{"formula": "amorphous In-Zn oxide (In:Zn = 2:1)", "case": "O atom (bonded to 2 In and 2 Zn; 2.86 Å from the defect) at an O vacancy holding one H (charge -1; as H on metal; the missing O was bonded to 2 In and 1 Zn; nearest metals In at 1.4 Å, In at 2.0 Å, Zn at 3.1 Å, Zn at 3.2 Å and In at 3.7 Å)", "xc": "r2SCAN", "remark": "such values missed their lab check; a learned potential made the glass; metals trap two of the electrons, and in HSE06 such forms are almost never as stable as charge +1; includes a lasting rearrangement of the glass", "quadrupole coupling C_Q of ¹⁷O [MHz]": 2.41, "field-gradient asymmetry η": 0.41}
{"formula": "HfSiO4", "sg": "I41/amd", "case": "Y on Hf's site next to a vacancy of O, charge +1", "xc": "r2SCAN", "Bader charge of O (one atom 3.3 Å from the defect's centre) [e]": -1.48, "Bader charge of O (mean over 2 atoms 3.4 Å from the defect's centre) [e]": -1.48, "Bader charge of Si (one atom 3.5 Å from the defect's centre) [e]": 3.16, "Bader charge of O (one atom 3.5 Å from the defect's centre) [e]": -1.52, "Bader charge of O (one atom 4.5 Å from the defect's centre) [e]": -1.47, "Bader charge of Hf (one atom 4.8 Å from the defect's centre) [e]": 2.70}
{"formula": "Cd-doped 4H-SiC (P6₃mc, 1.56% of C sites substituted, 7.6×10²⁰ cm⁻³)", "case": "ordered neutral h-site dopants, 4 Si neighbors, undoped-host lattice (r2SCAN), site sym. 3m, w/o SOC", "xc": "LAK on r²SCAN geometries", "remark": "not checked against measurements", "shift of the valence band edge on doping (aligned at the host's cores) [eV]": -0.100, "spectral weight kept by the valence band edge [%]": 87, "share of the valence band edge on Cd [%]": 0.4, "spin splitting of the valence band edge (minority minus majority) [eV]": 0.019, "shift of the conduction band edge on doping (aligned at the host's cores) [eV]": 0.034, "spectral weight kept by the conduction band edge [%]": 89}
{"formula": "TiSi2", "sg": "Fddd", "case": "randomly placed V atoms on Ti sites, 2.9 per 100 lattice sites, or 9% of the Ti sites, atoms at rest, averaged over directions", "xc": "r²SCAN + Kubo-Greenwood on PBEsol geometries", "remark": "the extrapolation to zero broadening is over 20% unsure", "residual resistivity [μΩ cm]": 8.3, "residual resistivity per defect concentration [μΩ cm per % of sites]": 2.9}
{"formula": "α-cristobalite SiO2(101) with 4.9 single silanols per nm²", "case": "band of the O-H stretch of hydrogen-bonded OH bonded to Si (2 modes per cell) at the reacting site before the step Hf-O-H* + TiCl4 → Hf-O-TiCl3* + HCl (earlier: HfCl4 binds at O-H and loses Cl as HCl, then H2O replaces the grafted group's Cl with OH, releasing HCl (three times)), 1.6 nm² cell", "xc": "rev-vdW-DF2", "mean length of the stretching bonds [Å]": 0.995}
{"formula": "bare (100)-oriented copper surface", "case": "ordered monolayer of the thiol C6H5F9S (R-SH → RS* + ½ H2, R = 1H,1H,2H,2H-perfluorohexyl), surface density 3.16 molecules per nm², 1 in each cell", "xc": "rev-vdW-DF2", "remark": "not checked against measurements; without the metal adatoms that real thiolates bind", "reaction energy per molecule (from the uncoated surface and the gas, negative if favourable) [eV]": -1.84, "reaction energy per area (from the uncoated surface and the gas, negative if favourable) [eV/nm²]": -5.8}
{"formula": "regular Si atom (as a self-trapping site) near the interface of La-doped HfO2/SiO2 on Si(001)", "case": "1.6 Å into the amorphous SiO2 from interface 2, the first interface of SiO2 with HfO2, at a site bonded to 4 O, Fermi level at the VBM of Si", "xc": "r2SCAN", "remark": "one site in one model; not checked against measurements", "formation energy from the neutral site as built (charge 0) [eV]": 0.00}
{"formula": "bare monoclinic ZrO2(-111)", "case": "ordered monolayer of the carboxylic acid C12H24O3 (R-COOH → RCOO* + H*, R = 11-hydroxyundecyl, H* on a surface anion), 4.51 molecules per nm², 2 per cell", "xc": "rev-vdW-DF2", "number of gauche bonds in the tails [per cell]": 0, "mean number of bonds to the surface [per molecule]": 1.5, "mean bond length from the molecule's O to the surface's Zr [Å]": 2.22}